When Cr1 S4 Zn2 (space group Cm) is calculated with r²SCAN+rVV10, the E_form is -0.85 eV per atom.
When Fe1 Mg1 Mn1 S3 (space group P1) is calculated with r²SCAN+rVV10, the E_form is -1.07 eV per atom.